Computed values

Calculations on ZnPtScY (F-43m, No. 216) with r2SCAN yield an electrons per atom (filled shells, Zn 3d) of 9.9 and a band centre from the Fermi level (filled shells, Zn 3d) of -7.49 eV.
With r2SCAN, we obtain for Pt3CuSn (C2/c) an electrons per atom (filled shells, Sn 5p) of 2.7 and a band centre from the Fermi level (filled shells, Sn 5p) of -4.97 eV.
With r2SCAN, we obtain for In3Pt12Co (P4/mmm, No. 123) an electrons per atom (filled shells, Co 3d) of 7.5, a band centre from the Fermi level (filled shells, Co 3d) of -2.85 eV, an electrons per atom (filled shells, Pt 5d) of 9.0, a band centre from the Fermi level (filled shells, Pt 5d) of -3.24 eV, an electrons per atom (filled shells, In 5s) of 1.2 and a band centre from the Fermi level (filled shells, In 5s) of -6.45 eV.
Calculations on InNi2Ho4Ge4 (C2/m, No. 12) with r2SCAN yield an electrons per atom (filled shells, In 5p) of 2.1, a band centre from the Fermi level (filled shells, In 5p) of -3.04 eV, an electrons per atom (filled shells, Ge 4s) of 1.3, a band centre from the Fermi level (filled shells, Ge 4s) of -9.02 eV, an electrons per atom (filled shells, Ge 4p) of 3.1 and a band centre from the Fermi level (filled shells, Ge 4p) of -3.01 eV.
Calculations on Ti2LaKO6 (C2/c, No. 15) with r2SCAN yield an electrons per atom (filled shells, Ti 3d) of 2.1, a band centre from the valence band top (filled shells, Ti 3d) of -2.11 eV, an electrons per atom (filled shells, O 2p) of 4.9 and a band centre from the valence band top (filled shells, O 2p) of -1.41 eV.
Calculations on AuPd9Sb2 (P4/mmm, No. 123) with r2SCAN yield an electrons per atom (filled shells, Pd 4d) of 9.4, a band centre from the Fermi level (filled shells, Pd 4d) of -2.57 eV, an electrons per atom (filled shells, Au 5d) of 9.7, a band centre from the Fermi level (filled shells, Au 5d) of -3.89 eV, an electrons per atom (filled shells, Sb 5s) of 1.6 and a band centre from the Fermi level (filled shells, Sb 5s) of -9.85 eV.
With r²SCAN+rVV10, we obtain for C12H4Cl4O2 (P-1, No. 2) an electrons per atom (filled shells, Cl 3p) of 5.0 and a band centre from the valence band top (filled shells, Cl 3p) of -3.18 eV.
Calculations on PbSr4O6 (R-3c, No. 167) with r2SCAN yield an electrons per atom (filled shells, Pb 6s) of 1.0, a band centre from the valence band top (filled shells, Pb 6s) of -6.43 eV, an electrons per atom (filled shells, Pb 6p) of 0.9, a band centre from the valence band top (filled shells, Pb 6p) of -2.64 eV, an electrons per atom (filled shells, O 2p) of 5.2 and a band centre from the valence band top (filled shells, O 2p) of -1.08 eV.